Relaxed structures from a DFT study of these cases:
- an O vacancy with added F near the interface of amorphous Al2O3 on β-Ga2O3(-201)
- an O vacancy near the interface of amorphous Al2O3 on β-Ga2O3(-201)

They can include metastable forms and reference structures, such as a clean host or a free molecule. Learned potentials proposed many of the starting structures, and made any amorphous part.

A periodic cell (Al48FGa60O161, net moment 1 μB), relaxed in r2SCAN:
270
Lattice="10.5862 0 0 0.3246 10.5813 0 0 0 25.3893" pbc="T T T"
Al 0.431 9.92 0.02
Ga 5.924 8.658 0.105
Ga 3.653 6.656 0.229
Ga 9.925 2.265 0.34
Ga 7.736 0.086 0.437
Ga 1.673 4.258 0.44
O 5.42 6.936 0.787
O 3.345 4.875 0.855
O 8.436 3.218 0.962
O 7.569 9.017 1.027
O 9.506 0.508 1.097
O 0.95 2.708 1.113
O 0.382 5.528 1.083
O 4.749 9.959 1.083
O 6.6 1.405 1.22
O 3.85 1.919 1.241
O 6.079 4.089 1.232
O 8.394 6.076 1.162
O 2.587 7.727 1.26
O 10.463 8.528 1.303
O 1.795 10.454 1.298
Ga 4.293 3.784 2.133
Ga 6.387 5.9 2.065
Ga 2.069 1.614 2.237
Ga 8.668 8.065 2.221
Ga 3.198 9.292 2.166
Ga 1.04 7.233 2.251
Ga 5.033 0.784 2.427
Ga 7.226 2.879 2.48
Ga 9.368 5.119 2.557
Ga 10.823 10.143 2.616
O 2.729 3.218 3.175
O 4.906 5.321 3.193
O 7.11 7.348 3.167
O 3.287 0.384 3.295
O 5.486 2.511 3.335
O 7.691 4.599 3.325
O 9.884 6.806 3.291
O 2.043 6.052 3.422
O 4.274 8.193 3.405
O 1.475 8.861 3.4
O 9.233 9.502 3.426
O 0.595 1.106 3.459
O 8.332 1.777 3.534
O 10.477 3.933 3.465
O 6.445 10.248 3.493
Ga 3.749 6.518 3.998
Ga 5.968 8.534 4.037
Ga 1.616 4.378 4.063
Ga 7.766 0.135 4.166
Ga 9.991 2.288 4.162
Ga 3.181 0.53 5.168
Ga 5.36 2.657 5.206
Ga 7.547 4.776 5.203
Ga 9.745 6.917 5.191
Ga 1.369 8.98 5.252
O 4.888 0.96 5.711
O 7.072 3.082 5.727
O 9.267 5.21 5.689
O 0.854 7.298 5.746
O 3.061 9.436 5.75
O 4.208 3.856 5.94
O 1.463 4.498 5.924
O 6.401 5.976 5.937
O 3.647 6.622 5.89
O 5.847 8.723 5.911
O 7.674 0.288 5.998
O 2.043 1.73 5.957
O 9.857 2.412 5.995
O 8.584 8.094 5.951
O 10.774 10.191 5.973
Ga 4.845 5.392 6.948
Ga 0.494 1.149 6.992
Ga 8.09 2.046 7.026
Ga 2.665 3.265 6.973
Ga 10.279 4.16 6.994
Ga 1.893 6.25 6.976
Ga 7.037 7.505 6.971
Ga 4.085 8.366 6.965
Ga 9.221 9.616 7.001
Ga 6.241 10.498 6.99
O 9.308 0.795 8.009
O 6.533 1.462 8.01
O 0.908 2.913 7.997
O 8.719 3.593 8.009
O 3.092 5.028 7.99
O 0.334 5.679 8.001
O 5.275 7.132 7.983
O 2.522 7.791 7.979
O 7.452 9.25 7.999
O 4.705 9.904 7.992
O 1.532 0.076 8.219
O 3.712 2.202 8.206
O 5.886 4.332 8.209
O 8.082 6.436 8.209
O 10.263 8.538 8.221
Ga 3.228 0.52 8.772
Ga 5.39 2.661 8.799
Ga 7.567 4.778 8.812
Ga 9.77 6.865 8.806
Ga 1.374 8.974 8.785
Ga 9.197 0.917 9.87
Ga 0.79 3.05 9.859
Ga 2.98 5.156 9.862
Ga 5.173 7.258 9.852
Ga 7.349 9.37 9.864
O 0.309 1.363 10.419
O 2.492 3.472 10.415
O 4.673 5.59 10.442
O 6.866 7.689 10.432
O 9.041 9.814 10.427
O 3.12 0.646 10.634
O 8.039 2.121 10.637
O 10.215 4.246 10.633
O 4.006 8.445 10.622
O 1.255 9.098 10.645
O 6.187 10.58 10.617
O 5.293 2.781 10.663
O 7.471 4.902 10.68
O 1.826 6.345 10.665
O 9.666 6.997 10.671
Ga 1.356 0.284 11.636
Ga 6.483 1.534 11.646
Ga 4.643 9.988 11.624
Ga 3.534 2.415 11.67
Ga 8.669 3.663 11.659
Ga 5.7 4.534 11.715
Ga 0.262 5.768 11.686
Ga 7.893 6.635 11.719
Ga 2.458 7.875 11.661
Ga 10.088 8.741 11.674
O 10.711 10.289 12.644
O 4.738 1.175 12.719
O 1.991 1.809 12.654
O 6.934 3.301 12.742
O 4.133 3.957 12.68
O 6.328 6.069 12.718
O 8.532 8.176 12.677
O 2.882 9.614 12.672
O 7.519 0.457 12.845
O 9.714 2.59 12.843
O 9.122 5.415 12.781
O 0.691 7.536 12.787
O 5.68 8.918 12.839
O 1.3 4.685 12.86
O 3.462 6.85 12.954
Ga 9.22 0.908 13.348
Ga 0.826 3.005 13.394
Ga 7.367 9.357 13.409
Ga 2.97 5.154 13.46
Ga 5.161 7.274 13.467
Al 2.806 9.731 14.438
Al 4.68 1.211 14.518
Al 6.893 3.381 14.535
Al 9.149 5.486 14.601
Al 0.578 7.634 14.597
O 6.307 1.76 15.011
O 4.462 10.154 14.952
O 8.55 3.866 15.093
O 0.2 5.967 15.122
O 1.309 0.24 15.154
O 9.098 0.984 15.19
O 0.751 2.914 15.226
O 5.674 4.529 15.215
O 2.183 8.23 15.158
O 2.89 5.044 15.272
O 8.025 6.672 15.32
O 5.34 7.372 15.316
O 7.274 9.489 15.254
O 3.539 2.307 15.359
O 10.004 8.747 15.395
Al 6.442 6.072 15.924
Al 1.874 1.713 16.009
Al 7.324 0.66 16.105
Al 4.078 3.894 16.097
Al 9.657 2.719 16.213
Al 5.576 9.051 16.163
Al 10.515 10.346 16.168
Al 1.374 5.145 16.442
Al 8.477 8.285 16.416
Al 2.365 8.3 16.958
O 5.67 0.119 17.075
O 0.127 1.365 17.129
O 7.993 2.225 17.095
O 10.493 4.166 17.188
O 8.746 10.183 17.223
O 1.53 6.771 17.343
O 6.763 8.06 17.328
O 3.969 9.044 17.268
O 2.665 4.161 17.439
O 6.943 5.231 17.392
O 2.629 1.031 17.55
O 1.058 9.44 17.452
O 5.112 3.494 17.667
O 9.329 7.175 17.698
Al 4.117 0.139 17.925
Al 6.988 3.39 18.093
Al 1.103 0.409 18.275
Al 8.226 5.928 18.351
Al 3.831 4.092 18.725
Al 0.347 7.402 18.671
Al 7.815 0.542 18.792
Al 10.237 4.092 18.917
O 8.483 4.244 18.989
Al 6.643 8.255 19.098
O 6.643 1.909 19.189
O 10.735 5.73 19.553
O 2.134 7.885 19.629
O 4.392 0.434 19.682
O 4.208 5.534 19.669
O 7.496 6.789 19.711
O 4.945 8.321 19.714
O 7.567 9.618 19.675
O 1.199 0.156 19.947
O 9.172 0.664 19.867
O 0.488 2.862 19.864
O 10.326 8.56 19.908
O 3.521 2.929 20.023
Al 3.637 7.15 20.111
Al 5.246 2.053 20.309
Al 1.965 3.055 20.828
Al 1.261 9.078 20.836
Al 9.067 9.567 20.819
Al 4.427 9.693 20.795
Al 10.556 1.261 20.869
O 5.861 3.702 21.012
Al 0.36 5.81 21.298
Al 5.053 5.274 21.351
Al 8.004 6.466 21.378
O 1.694 4.645 21.68
O 9.271 5.215 21.826
O 4.106 6.84 21.804
O 2.932 9.418 21.774
O 8.665 7.998 21.913
O 10.64 10.206 21.893
O 5.433 1.468 22.016
O 1.584 1.81 21.961
O 0.923 7.315 22
O 6.431 6.219 22.077
O 5.564 9.302 22.08
O 9.5 2.17 22.226
O 8.167 10.501 22.262
Al 6.195 0.041 22.737
Al 5.664 3.128 22.803
O 4.325 4.396 22.793
Al 5.493 7.626 22.818
Al 8.949 3.722 22.878
Al 9.314 0.546 23.126
Al 2.677 4.746 23.183
O 7.272 3.696 23.551
Al 3.113 9.421 23.565
Al 1.753 1.716 23.684
Al 0.985 7.365 23.732
Al 8.626 8.248 23.663
O 6.916 7.942 23.989
O 3.082 0.543 24.11
O 2.089 3.394 24.171
O 2.199 6.125 24.217
O 9.871 7.01 24.237
O 4.28 8.169 24.185
O 0.206 1.051 24.347
O 1.521 8.96 24.251
F 8.18 1.478 24.427
O 9.847 4.111 24.384
O 9.408 9.698 24.374
O 5.342 2.461 24.462
O 6.249 10.496 24.503
Al 4.537 1.003 25.163
Al 6.824 3.086 25.27
Al 9.592 5.62 25.291

A periodic cell (Al48FGa60O161, charge +1), relaxed in r2SCAN:
270
Lattice="10.5862 0 0 0.3246 10.5813 0 0 0 25.3893" pbc="T T T"
Al 0.431 9.925 0.021
Ga 5.925 8.658 0.11
Ga 3.649 6.663 0.229
Ga 9.927 2.269 0.341
Ga 7.737 0.083 0.436
Ga 1.67 4.266 0.433
O 5.416 6.938 0.803
O 3.337 4.883 0.871
O 8.45 3.232 0.991
O 7.565 9.02 1.045
O 9.507 0.51 1.109
O 0.95 2.717 1.123
O 0.368 5.526 1.101
O 4.747 9.96 1.099
O 6.608 1.407 1.237
O 6.082 4.089 1.244
O 8.389 6.08 1.175
O 3.852 1.924 1.25
O 2.585 7.725 1.276
O 10.46 8.525 1.316
O 1.796 10.456 1.309
Ga 4.291 3.785 2.134
Ga 6.385 5.901 2.069
Ga 2.067 1.617 2.238
Ga 8.667 8.064 2.225
Ga 3.196 9.296 2.17
Ga 1.036 7.236 2.259
Ga 5.034 0.785 2.429
Ga 7.225 2.877 2.488
Ga 9.368 5.112 2.553
Ga 10.82 10.145 2.617
O 2.729 3.218 3.187
O 4.905 5.321 3.202
O 7.108 7.347 3.177
O 3.286 0.387 3.301
O 5.485 2.512 3.343
O 7.695 4.598 3.334
O 9.879 6.8 3.298
O 2.039 6.053 3.428
O 4.273 8.193 3.412
O 1.47 8.864 3.408
O 9.233 9.5 3.435
O 0.594 1.108 3.465
O 8.331 1.777 3.545
O 10.473 3.933 3.472
O 6.443 10.249 3.501
Ga 3.746 6.519 3.994
Ga 5.967 8.536 4.035
Ga 1.613 4.378 4.061
Ga 7.765 0.134 4.167
Ga 9.989 2.287 4.162
Ga 3.181 0.53 5.171
Ga 5.36 2.656 5.211
Ga 7.549 4.774 5.209
Ga 9.746 6.915 5.194
Ga 1.368 8.981 5.258
O 4.888 0.958 5.709
O 7.072 3.081 5.724
O 9.268 5.21 5.686
O 0.856 7.297 5.741
O 3.062 9.435 5.746
O 4.208 3.856 5.939
O 1.464 4.496 5.918
O 6.402 5.974 5.934
O 3.648 6.619 5.884
O 8.584 8.092 5.947
O 5.849 8.719 5.906
O 7.675 0.287 5.996
O 2.043 1.73 5.955
O 9.858 2.413 5.992
O 10.773 10.192 5.972
Ga 4.845 5.392 6.949
Ga 0.494 1.15 6.995
Ga 8.09 2.046 7.026
Ga 2.665 3.264 6.975
Ga 10.28 4.158 6.993
Ga 1.893 6.25 6.972
Ga 7.037 7.504 6.972
Ga 4.086 8.366 6.962
Ga 9.221 9.616 7.003
Ga 6.242 10.498 6.989
O 9.308 0.797 8.005
O 6.531 1.465 7.999
O 0.908 2.914 7.992
O 8.716 3.596 7.997
O 3.09 5.028 7.983
O 0.332 5.681 7.988
O 5.274 7.132 7.977
O 2.52 7.792 7.967
O 7.452 9.249 7.994
O 4.704 9.905 7.981
O 1.538 0.071 8.206
O 3.716 2.197 8.194
O 5.89 4.327 8.197
O 8.086 6.431 8.197
O 10.268 8.533 8.207
Ga 3.23 0.519 8.771
Ga 5.39 2.661 8.798
Ga 7.566 4.778 8.81
Ga 9.77 6.864 8.804
Ga 1.375 8.973 8.783
Ga 9.198 0.917 9.872
Ga 0.792 3.049 9.861
Ga 2.981 5.156 9.863
Ga 5.174 7.258 9.853
Ga 7.349 9.37 9.865
O 0.315 1.357 10.4
O 2.498 3.468 10.397
O 4.678 5.585 10.424
O 6.871 7.684 10.413
O 9.047 9.809 10.408
O 5.861 0.001 10.602
O 3.122 0.645 10.625
O 8.037 2.124 10.622
O 10.214 4.249 10.618
O 1.824 6.347 10.649
O 4.005 8.448 10.607
O 1.256 9.097 10.635
O 5.294 2.78 10.654
O 7.472 4.901 10.67
O 9.668 6.996 10.661
Ga 1.357 0.285 11.634
Ga 6.484 1.535 11.645
Ga 4.644 9.989 11.623
Ga 3.534 2.416 11.668
Ga 8.67 3.664 11.656
Ga 5.7 4.535 11.713
Ga 0.263 5.769 11.683
Ga 7.892 6.636 11.716
Ga 2.458 7.875 11.659
Ga 10.088 8.741 11.671
O 1.989 1.813 12.639
O 10.709 10.292 12.629
O 4.739 1.175 12.71
O 6.934 3.301 12.732
O 4.131 3.961 12.665
O 6.325 6.072 12.702
O 8.53 8.18 12.662
O 2.883 9.613 12.663
O 7.525 0.452 12.829
O 9.72 2.586 12.826
O 1.305 4.681 12.844
O 9.123 5.415 12.77
O 0.692 7.536 12.778
O 5.686 8.913 12.823
O 3.467 6.846 12.939
Ga 9.222 0.908 13.349
Ga 0.826 3.006 13.393
Ga 7.368 9.358 13.411
Ga 2.97 5.154 13.459
Ga 5.162 7.276 13.465
Al 2.808 9.73 14.434
Al 4.682 1.209 14.516
Al 6.895 3.38 14.532
Al 9.151 5.486 14.598
Al 0.579 7.634 14.595
O 4.466 10.15 14.941
O 6.311 1.756 14.999
O 1.312 0.241 15.146
O 8.555 3.863 15.08
O 0.203 5.965 15.112
O 9.099 0.982 15.186
O 0.752 2.913 15.221
O 5.676 4.529 15.207
O 2.185 8.228 15.151
O 2.891 5.043 15.267
O 8.026 6.672 15.311
O 5.342 7.372 15.309
O 7.275 9.489 15.251
O 3.54 2.307 15.352
O 10.004 8.748 15.389
Al 6.445 6.071 15.921
Al 1.875 1.712 16.007
Al 7.324 0.663 16.107
Al 4.08 3.893 16.096
Al 9.658 2.72 16.212
Al 5.576 9.051 16.163
Al 10.516 10.345 16.168
Al 1.375 5.146 16.442
Al 8.479 8.285 16.416
Al 2.368 8.3 16.954
O 5.671 0.122 17.071
O 0.129 1.364 17.125
O 7.992 2.228 17.087
O 10.494 4.165 17.185
O 8.746 10.184 17.224
O 1.53 6.773 17.341
O 6.762 8.06 17.326
O 3.972 9.045 17.266
O 2.668 4.163 17.436
O 6.947 5.23 17.387
O 1.061 9.44 17.449
O 2.631 1.032 17.548
O 5.113 3.496 17.664
O 9.329 7.176 17.696
Al 4.12 0.141 17.927
Al 6.989 3.39 18.09
Al 1.106 0.409 18.273
Al 8.227 5.926 18.349
Al 3.833 4.093 18.724
Al 0.346 7.401 18.669
Al 7.811 0.539 18.796
Al 10.236 4.09 18.915
O 8.483 4.243 18.989
Al 6.641 8.252 19.097
O 6.642 1.91 19.19
O 10.734 5.729 19.553
O 2.133 7.883 19.635
O 4.394 0.432 19.686
O 4.209 5.532 19.677
O 7.496 6.787 19.711
O 4.946 8.318 19.724
O 7.563 9.616 19.681
O 1.194 0.157 19.946
O 9.164 0.662 19.878
O 0.485 2.862 19.868
O 10.325 8.558 19.912
O 3.525 2.93 20.026
Al 3.636 7.147 20.116
Al 5.247 2.053 20.315
Al 1.966 3.053 20.826
Al 1.26 9.079 20.834
Al 9.065 9.564 20.819
Al 4.424 9.692 20.798
Al 10.554 1.261 20.867
O 5.864 3.7 21.025
Al 0.36 5.808 21.297
Al 5.054 5.272 21.356
Al 8.004 6.464 21.377
O 1.694 4.643 21.683
O 9.272 5.216 21.836
O 4.101 6.837 21.815
O 2.927 9.418 21.779
O 8.662 7.997 21.915
O 10.64 10.206 21.9
O 5.433 1.47 22.027
O 1.584 1.811 21.963
O 0.922 7.309 22.008
O 6.431 6.221 22.082
O 5.549 9.304 22.1
O 9.498 2.17 22.238
O 8.164 10.495 22.281
Al 6.19 0.041 22.745
Al 5.666 3.131 22.811
O 4.328 4.4 22.808
Al 5.491 7.622 22.82
Al 8.95 3.725 22.883
Al 9.315 0.547 23.126
Al 2.677 4.748 23.182
O 7.275 3.702 23.567
Al 3.111 9.418 23.566
Al 1.754 1.718 23.683
Al 0.979 7.364 23.736
Al 8.621 8.255 23.66
O 6.913 7.943 24
O 3.08 0.541 24.12
O 2.089 3.395 24.177
O 2.188 6.117 24.237
O 9.865 7.016 24.249
O 4.272 8.159 24.202
O 1.519 8.957 24.263
O 0.207 1.054 24.358
O 9.847 4.109 24.4
O 9.4 9.705 24.39
F 8.184 1.494 24.455
O 5.346 2.463 24.475
O 6.252 10.498 24.519
Al 4.534 1.008 25.163
Al 6.831 3.087 25.276
Al 9.584 5.625 25.295

A periodic cell (Al48FGa60O161, charge +1), relaxed in r2SCAN:
270
Lattice="10.5862 0 0 0.3246 10.5813 0 0 0 25.3893" pbc="T T T"
Al 0.448 9.941 0.027
Ga 5.95 8.674 0.128
Ga 3.669 6.678 0.229
Ga 7.781 0.109 0.416
Ga 9.97 2.303 0.395
Ga 1.706 4.288 0.421
O 5.433 6.959 0.81
O 3.383 4.881 0.851
O 9.536 0.531 1.125
O 6.731 1.564 1.114
O 1.039 2.716 1.107
O 0.386 5.529 1.067
O 7.574 9.068 1.058
O 4.755 9.982 1.092
O 6.139 4.101 1.213
O 8.38 6.141 1.168
O 3.89 1.916 1.269
O 2.585 7.717 1.276
O 10.47 8.534 1.309
O 1.815 10.455 1.313
O 8.791 3.399 1.352
Ga 6.431 5.923 2.072
Ga 4.312 3.805 2.153
Ga 8.683 8.03 2.201
Ga 3.182 9.286 2.177
Ga 2.076 1.623 2.264
Ga 1.027 7.208 2.256
Ga 4.999 0.807 2.464
Ga 7.288 2.91 2.486
Ga 9.377 4.974 2.48
Ga 10.825 10.134 2.623
O 2.769 3.218 3.207
O 4.928 5.335 3.185
O 7.116 7.378 3.178
O 3.282 0.387 3.317
O 5.522 2.519 3.322
O 9.89 6.741 3.26
O 7.668 4.644 3.353
O 2.067 6.043 3.419
O 4.282 8.206 3.404
O 1.476 8.852 3.406
O 9.242 9.478 3.434
O 0.601 1.102 3.466
O 10.518 3.935 3.544
O 6.458 10.277 3.463
O 8.332 1.77 3.576
Ga 3.764 6.528 3.988
Ga 5.975 8.562 4.023
Ga 1.646 4.38 4.086
Ga 7.784 0.12 4.166
Ga 10.001 2.284 4.17
Ga 9.75 6.897 5.148
Ga 3.181 0.531 5.191
Ga 5.376 2.661 5.202
Ga 7.555 4.784 5.217
Ga 1.369 8.971 5.258
O 4.898 0.961 5.691
O 7.08 3.087 5.731
O 9.269 5.212 5.71
O 0.853 7.286 5.73
O 3.064 9.432 5.744
O 4.217 3.855 5.933
O 1.484 4.503 5.939
O 6.402 5.98 5.938
O 3.657 6.624 5.877
O 8.599 8.078 5.938
O 5.858 8.73 5.893
O 7.678 0.275 5.995
O 2.044 1.735 5.96
O 9.862 2.407 6.003
O 10.78 10.189 5.971
Ga 4.849 5.394 6.949
Ga 0.493 1.15 7.001
Ga 8.098 2.045 7.025
Ga 2.672 3.268 6.983
Ga 10.282 4.159 7
Ga 1.892 6.248 6.972
Ga 7.048 7.504 6.962
Ga 4.09 8.364 6.957
Ga 9.227 9.604 6.994
Ga 6.25 10.496 6.982
O 9.31 0.79 8.005
O 6.535 1.462 7.995
O 0.912 2.913 7.997
O 8.721 3.591 8.008
O 3.103 5.032 7.985
O 0.34 5.677 8.001
O 5.277 7.139 7.973
O 2.52 7.793 7.96
O 7.455 9.243 7.988
O 4.706 9.909 7.97
O 1.542 0.07 8.206
O 3.723 2.196 8.192
O 5.893 4.328 8.198
O 8.085 6.433 8.201
O 10.271 8.531 8.207
Ga 3.234 0.519 8.771
Ga 5.396 2.66 8.795
Ga 7.57 4.778 8.81
Ga 9.772 6.863 8.8
Ga 1.377 8.973 8.781
Ga 5.172 7.26 9.848
Ga 9.196 0.916 9.869
Ga 0.789 3.05 9.863
Ga 2.981 5.158 9.863
Ga 7.348 9.369 9.859
O 0.311 1.358 10.401
O 2.496 3.47 10.396
O 4.677 5.589 10.425
O 6.867 7.686 10.415
O 9.043 9.809 10.407
O 5.858 0.001 10.597
O 3.119 0.646 10.623
O 8.034 2.123 10.621
O 10.211 4.249 10.621
O 1.823 6.348 10.65
O 4.002 8.45 10.603
O 1.253 9.098 10.633
O 5.292 2.78 10.652
O 7.469 4.902 10.671
O 9.665 6.997 10.659
Ga 1.353 0.285 11.632
Ga 6.481 1.534 11.641
Ga 4.641 9.99 11.62
Ga 3.531 2.417 11.665
Ga 8.666 3.664 11.655
Ga 5.697 4.536 11.71
Ga 0.259 5.771 11.681
Ga 7.889 6.636 11.714
Ga 2.455 7.878 11.656
Ga 10.084 8.741 11.668
O 1.985 1.815 12.637
O 10.705 10.291 12.628
O 4.733 1.175 12.707
O 6.929 3.3 12.73
O 4.127 3.963 12.663
O 6.322 6.073 12.703
O 8.527 8.18 12.663
O 2.877 9.614 12.661
O 7.519 0.452 12.828
O 9.714 2.586 12.826
O 1.3 4.684 12.843
O 9.117 5.417 12.769
O 0.686 7.537 12.776
O 5.681 8.916 12.822
O 3.462 6.849 12.937
Ga 9.216 0.908 13.345
Ga 0.821 3.008 13.39
Ga 7.363 9.358 13.408
Ga 2.966 5.157 13.456
Ga 5.157 7.277 13.461
Al 2.797 9.731 14.432
Al 4.672 1.21 14.511
Al 6.886 3.379 14.529
Al 9.14 5.489 14.595
Al 0.567 7.637 14.591
O 4.455 10.151 14.939
O 6.3 1.757 14.996
O 1.3 0.244 15.142
O 8.544 3.867 15.077
O 0.192 5.969 15.11
O 2.172 8.23 15.149
O 9.088 0.982 15.183
O 0.742 2.918 15.218
O 5.666 4.528 15.204
O 7.266 9.49 15.249
O 3.53 2.308 15.348
O 2.882 5.048 15.264
O 8.016 6.674 15.311
O 5.333 7.373 15.307
O 9.992 8.75 15.389
Al 6.434 6.07 15.915
Al 1.864 1.715 16
Al 7.312 0.665 16.103
Al 4.068 3.895 16.09
Al 9.645 2.724 16.207
Al 5.565 9.051 16.158
Al 10.505 10.349 16.164
Al 1.361 5.149 16.438
Al 8.465 8.287 16.414
Al 2.35 8.3 16.952
O 5.656 0.122 17.065
O 0.115 1.368 17.121
O 7.98 2.235 17.079
O 10.479 4.17 17.182
O 8.731 10.19 17.225
O 1.512 6.774 17.343
O 6.751 8.068 17.328
O 3.956 9.043 17.261
O 2.652 4.167 17.431
O 6.931 5.237 17.387
O 1.047 9.444 17.447
O 2.618 1.034 17.541
O 5.098 3.501 17.662
O 9.311 7.182 17.7
Al 4.103 0.138 17.913
Al 6.975 3.395 18.081
Al 1.093 0.414 18.267
Al 8.208 5.933 18.354
Al 3.817 4.104 18.718
Al 0.327 7.405 18.673
Al 7.797 0.539 18.793
Al 10.214 4.094 18.91
O 8.462 4.245 18.987
Al 6.627 8.26 19.097
O 6.628 1.91 19.177
O 10.696 5.734 19.558
O 2.111 7.889 19.632
O 4.373 0.434 19.672
O 4.191 5.544 19.669
O 7.474 6.791 19.718
O 4.931 8.327 19.72
O 7.545 9.623 19.69
O 1.175 0.165 19.941
O 9.143 0.668 19.883
O 0.465 2.865 19.859
O 10.307 8.567 19.914
O 3.504 2.934 20.012
Al 3.618 7.159 20.111
Al 5.224 2.05 20.282
Al 1.947 3.059 20.814
Al 1.244 9.09 20.826
Al 9.052 9.578 20.826
Al 4.414 9.7 20.794
Al 10.537 1.271 20.862
O 5.836 3.703 21.005
Al 5.04 5.287 21.342
Al 0.321 5.804 21.302
Al 7.984 6.475 21.385
O 1.666 4.648 21.666
O 4.092 6.852 21.807
O 2.912 9.418 21.768
O 9.23 5.212 21.855
O 8.644 8.012 21.918
O 10.628 10.216 21.903
O 5.407 1.459 21.992
O 1.573 1.816 21.953
O 0.898 7.3 22.011
O 6.416 6.222 22.098
O 5.536 9.31 22.101
O 9.486 2.184 22.234
O 8.159 10.518 22.304
Al 6.177 0.05 22.739
Al 5.587 3.116 22.765
O 4.293 4.412 22.773
Al 5.478 7.631 22.826
Al 8.885 3.71 22.902
Al 9.324 0.573 23.137
Al 2.649 4.764 23.159
O 7.184 3.637 23.582
Al 3.087 9.402 23.552
Al 1.743 1.726 23.674
Al 0.963 7.359 23.739
Al 8.614 8.276 23.663
O 6.905 7.971 24.002
O 3.043 0.519 24.112
O 2.062 3.414 24.153
O 2.181 6.119 24.235
O 9.847 7.026 24.247
O 4.26 8.159 24.202
O 1.502 8.952 24.259
O 0.221 1.055 24.364
O 5.161 2.451 24.418
O 9.757 4.099 24.423
O 9.387 9.733 24.404
F 8.293 1.584 24.502
O 6.256 10.539 24.518
Al 4.47 0.958 25.162
Al 6.603 3.024 25.235
Al 9.564 5.636 25.3
